Calculated properties

1. hexagonal Y₂H₂BrI₃ (P-6m2), P3m1 configuration, 15% heteroatomic pairs: PET-OMAD-S (machine-learned potential) (remark: doubtful: it includes the strain energy of another functional's geometry) energy relative to the P3m1 order with 20% unlike pairs 0.418 meV/atom
2. trigonal ZrNb₂Si₂C₅ (P3m1), P3m1 configuration, 30% heteroatomic pairs: revTPSS (remark: doubtful: it includes the strain energy of another functional's geometry) energy relative to the P3m1 order with 20% unlike pairs 21.84 meV/atom